Simulation summary

Task: estimate the DFT-r2SCAN result for orthorhombic Sr3GeO (#62).
Answer: distance from Sr to its farthest first-shell neighbor 2.569 Å

Task: estimate the DFT-HSE06 result for triclinic SrAg2SnS3Se (#1) (+0.75% [010] uniaxial strain).
Answer: distance from Sr to its farthest first-shell neighbor 3.506 Å and ⟨ε_⊥⟩ -0.236 %

Q: What does DFT-HSE06 give for orthorhombic SrTaNO2 (#46) (ε_biax = -1.5% in the (001) plane)?
A: The distance from Sr to its farthest first-shell neighbor is 3.104 Å and the out-of-plane strain normal to (001) is 0.992 %.

Q: What does DFT-HSE06 give for SrS3 (Aea2) (+2.4% biaxial strain in the (001) plane)?
A: The distance from Sr to its farthest first-shell neighbor is 3.590 Å and the out-of-plane strain normal to (001) is -2.137 %.

Task: estimate the DFT-r2SCAN result for Ba2SrY3Ag3Sn3 (Imm2) (-1% biaxial strain in the (100) plane).
Answer: distance from Sr to its farthest first-shell neighbor 3.312 Å and out-of-plane strain normal to (100) 0.987 %

Q: What does DFT-HSE06 give for BaSrPbF6 (Imm2)?
A: The distance from Sr to its farthest first-shell neighbor is 2.565 Å.

Task: estimate the DFT-PBEsol result for orthorhombic SrCu2O3 (#59) (under 5 GPa).
Answer: distance from Sr to its farthest first-shell neighbor 2.572 Å and relative volume variation -5.080 %

Task: estimate the DFT-r2SCAN result for orthorhombic SrNiPb2 (#63).
Answer: distance from Sr to its farthest first-shell neighbor 3.852 Å

Task: estimate the DFT-HSE06 result for orthorhombic BaSr3O8 (#69) (-3% [001] uniaxial strain).
Answer: distance from Sr to its farthest first-shell neighbor 2.635 Å and ⟨ε_⊥⟩ 0.738 %

Task: estimate the DFT-r2SCAN result for orthorhombic BaSrCuP2 (#36) (ε_biax = +2% in the (001) plane).
Answer: distance from Sr to its farthest first-shell neighbor 3.436 Å and out-of-plane strain normal to (001) -2.526 %

Q: What does DFT-HSE06 give for monoclinic Sr2Bi2O2Se3 (#12) (ε_biax = +3% in the (001) plane)?
A: The distance from Sr to its farthest first-shell neighbor is 2.499 Å and the out-of-plane strain normal to (001) is -1.675 %.

Q: What does DFT-r2SCAN give for orthorhombic Sr3Al2Ge2 (#71)?
A: The distance from Sr to its farthest first-shell neighbor is 3.635 Å.

Task: estimate the DFT-r2SCAN result for SrTiN2O8 (C2/c) (-2.4% biaxial strain in the (100) plane).
Answer: distance from Sr to its farthest first-shell neighbor 2.751 Å and out-of-plane strain normal to (100) 2.034 %